Compound	System	Method	Remark	Result
m-HfO2(-111) surface, modified from bare by replacing O with 2 F (0.8 nm⁻²)	recoil ejection of HfF2 from the surface, outward-normal kick to the whole HfF2 group incl. shared ligands, 5 Hf-O and 3 F-Hf bonds to the surface, Hf 1.23 Å below the highest atom, 1.31 nm² cell, 0 K, one trajectory, 21.24 eV recoil, departing fragment = kicked atoms plus ligands that stayed on them, minus any that broke away	r2SCAN molecular dynamics	-	magnetic moment within the departing fragment's atomic spheres at 13.52 fs 0.00 μB; magnetic moment within the departing fragment's atomic spheres at 26.99 fs 0.00 μB; magnetic moment within the departing fragment's atomic spheres at 41.92 fs 0.00 μB; magnetic moment within the departing fragment's atomic spheres at 57.28 fs 0.00 μB; magnetic moment within the departing fragment's atomic spheres at 76 fs 0.00 μB; magnetic moment within the departing fragment's atomic spheres at 100.72 fs 0.00 μB
initially bare Al(111), then modified (added F: 10.9 per nm²)	recoil ejection of AlF from the surface, kick along the outward normal to the group AlF as a whole, which has 4 Al-F bonds to the surface and whose Al lies 1.55 Å below the highest atom, 0.83 nm² cell at 0 K, one trajectory after a recoil of 8.323 eV, the departing fragment being the kicked atoms with any ligands that hung on them, less any that have broken away	r2SCAN molecular dynamics	-	magnetic moment within the departing fragment's atomic spheres at 9.01 fs 0.00 μB; magnetic moment within the departing fragment's atomic spheres at 21.26 fs 0.00 μB; magnetic moment within the departing fragment's atomic spheres at 36.84 fs 0.31 μB; magnetic moment within the departing fragment's atomic spheres at 59.1 fs 0.29 μB; magnetic moment within the departing fragment's atomic spheres at 86.66 fs 0.30 μB; magnetic moment within the departing fragment's atomic spheres at 119.35 fs 0.29 μB
rearranged amorphous InGaZnO4 with OH, then modified by replacing OH with F (6.9 per nm²)	recoil ejection of GaF from the surface, kick along the outward normal to the group GaF as a whole with ligands that it shared with its neighbours, which has 3 Ga-O, 1 Ga-F and 1 F-In bonds to the surface and whose Ga lies 1.70 Å below the highest atom, 1.16 nm² cell at 0 K, one trajectory after a recoil of 14.17 eV, the departing fragment being the kicked atoms with any ligands that hung on them, less any that have broken away	r2SCAN molecular dynamics	a learned potential made the glass	magnetic moment within the departing fragment's atomic spheres at 9.58 fs 0.00 μB; magnetic moment within the departing fragment's atomic spheres at 20.52 fs 0.00 μB; magnetic moment within the departing fragment's atomic spheres at 32.73 fs 0.00 μB; magnetic moment within the departing fragment's atomic spheres at 46.6 fs 0.00 μB; magnetic moment within the departing fragment's atomic spheres at 61.71 fs 0.00 μB; magnetic moment within the departing fragment's atomic spheres at 78.16 fs 0.00 μB
uncovered (-111) face of ZrO2 in the monoclinic phase	recoil ejection of Zr from the surface, kick along the outward normal to the Zr atom, which has 6 Zr-O bonds to the surface and lies 0.90 Å below the highest atom, 1.33 nm² cell at 0 K, one trajectory after a recoil of 18.23 eV, the departing fragment being the kicked atoms with any ligands that hung on them, less any that have broken away	r2SCAN molecular dynamics	-	magnetic moment within the departing fragment's atomic spheres at 104.51 fs 0.00 μB; magnetic moment within the departing fragment's atomic spheres at 140.74 fs 0.00 μB; magnetic moment within the departing fragment's atomic spheres at 179.33 fs 0.00 μB; magnetic moment within the departing fragment's atomic spheres at 222.34 fs 0.00 μB